Calculated properties

crystal & system & theory & remark & result \\
\hline
Rh at the coincidence interface of Cu(111) with bcc Ta(110) & one solute atom per 0.78 nm², matched at 14:10 surface cells, rotated by 10.2°, Ta strained by 3.1% and -2.7% & DFT (PBEsol) & the same calculation in r2SCAN missed its lab check; an idealized interface, with no sites tried inside the Ta; the conductor would break within itself first & change in ideal work of separation per segregant atom, Rice-Wang thermodynamic model, segregant on the Ta fracture surface (negative if embrittling) 0.06 eV \\
a-GaZnO (Ga:Zn = 1:2) & O atom (bonded to 4 Zn; 2.93 Å from the defect) at interstitial H (charge -1; as H on metal; nearest metals Zn at 1.6 Å, Zn at 1.6 Å, Ga at 3.0 Å, Zn at 3.5 Å and Zn at 3.6 Å) & LAK on r2SCAN geometries & such values missed their lab check; a learned potential made the glass; usually not the lowest form at this charge; includes a lasting rearrangement of the glass & C_Q(¹⁷O) -1.40 MHz \\
additional lithium atom in the amorphous W₃₆Si₁₄N₅₀ matrix & largest interstitial voids as initial sites, relaxed, arithmetic mean over sites & r2SCAN meta-GGA & a learned potential made the glass & Li Bader charge in the transition state for the lowest-barrier migration hop 0.86 e; volume enclosed by the zero-flux surfaces around Li at the lowest-barrier hop's saddle point 2.9 Å^3; atomic magnetic moment of Li at the saddle of the minimum-barrier hop 0 Bohr magnetons; dNN(Li) at the saddle point of the lowest-barrier hop 1.86 Å \\
α-quartz SiO₂ & P(Si)-Mg(Si), net spin moment: 1 μB for charge +2, 0 μB for charge +1 & r2SCAN meta-GGA & it has rearranged away from the named sites; the spin is unsure; one charge would lose its carrier to a band; such values missed their lab check & effective vibrational quantum ħΩ at charge +2 along the generalized coordinate Q between charge states +2 and +1 27 meV; reorganisation energy λ for q = +1, starting at the q = +2 equilibrium geometry 1.48 eV; Huang-Rhys parameter for charge state +1, from the relaxed geometry of charge state +2 38; effective vibrational quantum ħΩ at charge +1 along the generalized coordinate Q between charge states +2 and +1 33 meV; emission bandwidth at 0 K for electron capture by a center of charge +2 0.66 eV \\